Computed values

(001)Si/SiO2 structure (model no. 2), regular Si-Si bond with added Cl (charge 0; spin moment 1 μB; 1.0 Å into the Si from the interface; nearest its centre are Si at 0.9 Å, Cl at 1.7 Å and Si at 1.9 Å) in a stack; PBEsol on HSE06 geometries (remark: atoms' shifts narrowly missed their lab check; one small model of the interface; the named bond stays whole, and another breaks); initial-state Si 2p binding-energy shift caused by the defect (one atom 3.1 Å from the defect's centre) 0.03 eV; initial-state Si 2p binding-energy shift caused by the defect (one atom 3.2 Å from the defect's centre) 0.03 eV; initial-state Si 2p binding-energy shift caused by the defect (mean over 2 atoms 3.4 Å from the defect's centre) 0.12 eV; initial-state Si 2p binding-energy shift caused by the defect (one atom 4.0 Å from the defect's centre, the lower in value of 2 sorts there) 0.01 eV; initial-state Si 2p binding-energy shift caused by the defect (one atom 4.0 Å from the defect's centre, the higher in value of 2 sorts there) 0.08 eV; initial-state O 1s binding-energy shift caused by the defect (one atom 4.0 Å from the defect's centre) -0.06 eV